First-principles data

amorphous InGaZnO4 of low density (5.24 g/cm³), Ga atom (neighbours O at 1.83, 1.83 and 1.87 Å; H at 1.62 Å; nearest metal Ga at 3.03 Å; 1.62 Å from the defect) at an O vacancy holding one H (charge -1; as H on metal; the missing O was bonded to 2 In and 1 Ga; nearest metals Ga at 1.8 Å, In at 2.2 Å, In at 2.5 Å, Ga at 3.2 Å and In at 3.5 Å); LAK ΔSCF on r2SCAN geometries (remark: not checked against measurements; a learned potential made the glass; metals trap two of the electrons, and in HSE06 such forms are almost never as stable as charge +1; includes a lasting rearrangement of the glass; without the cell's charged background, about 0.2 eV higher per unit of positive charge); core-level Ga 2p binding-energy shift (relative to its element's mean in the defect-free film) 0.19 eV
β-gallia, N interstitial, charge +3, atom: Ga with 5 O at 1.89 to 2.04 Å, 4.1 Å from the defect; r2SCAN ΔSCF (remark: such values missed their lab check, which had only other elements; metastable, as the same atoms form a lower defect); core-level Ga 2p binding-energy shift (relative to the same site in the perfect crystal) 1.29 eV; core-level Ga 2p binding-energy shift (relative to the mean over Ga's sites in the perfect crystal) 1.25 eV; initial-state part of the Ga 2p shift (relative to the same site in the perfect crystal) 1.35 eV; final-state (screening) part of the Ga 2p shift (relative to the same site in the perfect crystal) -0.06 eV